First-principles data

Crystal, System, Functional, Remark, "Relative energy of the initial state, neutral site plus free H atom as reference [eV]"
regular Si-O bond near the interface of HfO2/nitrided SiO2 on Si(001), "1.4 Å into the amorphous SiO2 from interface 2, the first interface of SiO2 with HfO2, total charge 0, reaction: among the atoms of Si-O + a free H atom, a step that breaks Hf-O and Hf-O and forms Hf-O, Hf-O, Hf-O and O-H", DFT-r2SCAN, one path at one site in one model; may include a change elsewhere in the stack; not checked against measurements, -0.10